HSE06 hybrid DFT gives NbSeBr (space group #186) a calculated smallest direct band-gap energy E_g,dir of 1.79 eV. r2SCAN meta-GGA gives MgPtIn2 (space group #225) a formation energy of -0.24 eV/atom. a learned potential, on a structure that the potential relaxed and DFT didn't predicts that RuZn2 (space group #139) has a volume after relaxation with a machine-learning interatomic potential instead of DFT of 13.67 A^3/atom, a MLIP formation energy (MLIP-relaxed structure, no DFT relaxation) of 0.008 eV/atom and a machine-learned force field energy above the hull of competing phases (MLFF-optimised geometry, not optimised by DFT) of 149 meV atom⁻¹. r2SCAN meta-GGA gives Mo2CoP3 (space group P63/mmc) a magnetic moment of 0.00 μB/atom. r2SCAN meta-GGA gives CaLaO(BO3) (space group #25) a formation energy of -3.00 eV/atom. r2SCAN+rVV10 gives NaTlCl2 (space group Fd-3m) a magnetic moment of 0.00 μB/atom. r2SCAN+D4 predicts that PtTeSe (space group #164) has a V/N of 23.4 A^3/atom. r2SCAN+rVV10 gives cadmium dichloride (space group #58) (temperature: 300) a four-phonon contribution to the total scattering rate of heat-carrying phonons at 300 K (BTE, r2SCAN) of 14 % and a phonon mean free path at 50% cumulative lattice thermal conductivity at 300 K (BTE, r2SCAN) of 10.1 nm. PBEsol, at 300 K with vibrations gives SrMgTl2 (space group #225) a PBEsol volume at 300 K including vibrational effects of 28.08 A^3/atom. r2SCAN+rVV10 gives CaSiP2 (space group Fdd2) a crystal density of 2.50 g/cm3 and a cohesive energy E_c of 4.34 eV/atom. r2SCAN meta-GGA gives Ca3Ag2ZnPb3 (space group P-6m2) a calculated energy gap of 0.00 eV. r2SCAN meta-GGA gives RbAg2VO4 (space group #121) a magnetic moment of 0.00 μB/atom.